We ran DFT-PBEsol on the (11-20) surface of Li2SnN2 in P-3m1 (9.8 Å film) and found that its ionization potential (IP) is 4.39 eV. We ran DFT-r2SCAN on zinc-blende tin carbide(110) in F-43m, cubic (H-terminated 9.0 Å slab) and found that its ionization potential (IP) is 4.68 eV. We ran r2SCAN+D3(BJ) on a sheet of GeSSe<sub>5</sub>Sn<sub>2</sub> in Cm, monoclinic (2-layer slab) (remark: doubtful) and found that its ionization potential (IP) is 6.26 eV. We ran DFT-PBE on the (11-20) surface of cadmium metaarsenate (CdAs<sub>2</sub>O<sub>6</sub>) in P-31m, trigonal (9.8 Å thick) and found that its ionization potential (IP) is 7.46 eV. We ran DFT-PBEsol on the (100) surface of tantalum pentoxide (Ta<sub>2</sub>O<sub>5</sub>) in Pmmn, orthorhombic (7.7 Å thick) and found that its ionization potential (IP) is 6.47 eV. When the (100) surface of Ag2IBr in P4/nmm (4.3 Å film) is calculated with HSE06@PBE, the ionization potential (IP) is 6.49 eV. We ran PBE0@PBE on cristobalite silica(100) in P4<sub>1</sub>2<sub>1</sub>2, tetragonal (5.0 Å thick) and found that its ionization potential (IP) is 10.30 eV. As measured, SiO2 (amorphous) has an ionisation energy of 9.4 eV. We ran HSE06@PBE on Al<sub>2</sub>PSb(11-20) in P3m1, trigonal (8.2 Å thick) and found that its ionization potential (IP) is 5.41 eV. When the (010) surface of HfZrO4 in Pmmn (7.1 Å film) is calculated with DFT-PBE, the ionization potential (IP) is 5.77 eV. When the (100) surface of Li2GeO3 in Cmc21 (14.4 Å film) is calculated with DFT-PBEsol, the ionization potential (IP) is 6.21 eV. We ran optB88-vdW on a sheet of WMoSSe3 in Cm (1 layer) (remark: doubtful) and found that its ionization potential (IP) is 5.53 eV. When the (11-20) surface of MgCd2Zn2Te5 in R3m (8.9 Å film) is calculated with DFT (LDA), the ionization potential (IP) is 5.51 eV. When V<sub>Te</sub><sup>0</sup> in a sheet of germanium telluride (GeTe) (supercell size: 36 atoms) is calculated with BLYP, the ionization potential (IP) is 3.74 eV. When corundum-type indium oxide(0001) (4.9 Å thick) is calculated with DFT-PBEsol, the ionization potential (IP) is 5.67 eV. As measured, In2O3 (Ia-3) has an ionisation energy of 8.15 eV. When 2H-zinc sulfide(10-10) (10.0 Å thick) is calculated with PBE0@PBE, the ionization potential (IP) is 7.22 eV. As measured, ZnS (phase not stated) has an ionisation energy of 7.5 eV (photothreshold). We ran PBE+D3(BJ) on the (10-10) surface of lithium iodide (LiI) in P6<sub>3</sub>mc, hexagonal (15.8 Å thick) and found that its ionization potential (IP) is 6.53 eV. Experimentally, LiI (Fm-3m) has an ionisation energy of 7.3 eV (photoemission threshold). We ran DFT-PBEsol on MnRhS<sub>4</sub>(010) in P2<sub>1</sub>/c, monoclinic (11.0 Å thick) (remark: doubtful) and found that its ionization potential (IP) is 4.81 eV. When BeS<sub>3</sub>SeZn<sub>3</sub>(11-20) in R3m, rhombohedral (7.5 Å thick) is calculated with DFT (LDA), the ionization potential (IP) is 6.14 eV. When a sheet of BiS<sub>2</sub>SbSe is calculated with DFT-HSE06, the ionization potential (IP) is 6.18 eV. When Al<sub>5</sub>As<sub>2</sub>P<sub>3</sub>(100) in Imm2, orthorhombic (5.9 Å thick) is calculated with DFT-PBE, the ionization potential (IP) is 5.43 eV. We ran DFT-PBEsol on O<sub>7</sub>Sc<sub>2</sub>SiTi(010) in Cm, monoclinic (13.0 Å thick) and found that its ionization potential (IP) is 6.29 eV. We ran DFT (LDA) on a sheet of gallium(II) sulfide (GaS) in R-3m, rhombohedral (2-layer slab) and found that its ionization potential (IP) is 6.00 eV. In the lab, GaS (P63/mmc) shows an ionisation energy of 6.5 eV. When AlGaN<sub>2</sub>(100) in P-4m2, tetragonal (7.9 Å thick) is calculated with PBE+D3(BJ), the ionization potential (IP) is 5.49 eV. We ran DFT (LDA) on a sheet of AlAuSe<sub>2</sub> in Pmn2<sub>1</sub>, orthorhombic (4-layer slab) and found that its ionization potential (IP) is 4.94 eV. We ran DFT-PBE on the (100) surface of In5P4As in Imm2 (8.5 Å film) and found that its ionization potential (IP) is 5.16 eV. We ran DFT-PBEsol on 2H-silicon carbide(10-10) in P6<sub>3</sub>mc, hexagonal (H-terminated 10.7 Å slab) and found that its ionization potential (IP) is 4.94 eV. When GeO<sub>4</sub>Si(001) in P2<sub>1</sub>/c, monoclinic (7.0 Å thick) is calculated with DFT-PBE, the ionization potential (IP) is 7.20 eV. When Sb<sub>Se</sub> in a sheet of In<sub>2</sub>SSe (11.1% Sb substitution) is calculated with DFT-HSE06 (remark: doubtful: the k-mesh, or the interpolation on it, may be too coarse), the ionization potential (IP) is 5.77 eV. We ran DFT-PBE on the (110) surface of MgZnO2 in P4/mmm (6.4 Å film) and found that its ionization potential (IP) is 4.56 eV. When O<sub>3</sub>SSc<sub>4</sub>Se<sub>2</sub>(100) in C2, monoclinic (17.5 Å thick) is calculated with DFT-PBE (remark: doubtful: the cells may differ in a second way, such as a distortion that only some of them made, so their differences needn't come from the stated change), the ionization potential (IP) is 4.42 eV. We ran PBE+D3(BJ) on rutile tin dioxide(100) in P4<sub>2</sub>/mnm, tetragonal (7.2 Å thick) and found that its ionization potential (IP) is 7.76 eV. Experimentally, SnO2 (P42/mnm) has an ionisation energy of 8.6 eV. We ran DFT-PBE on the (11-20) surface of sodium yttrium chloride (Na<sub>3</sub>YCl<sub>6</sub>) in R-3, rhombohedral (7.0 Å thick) and found that its ionization potential (IP) is 7.07 eV.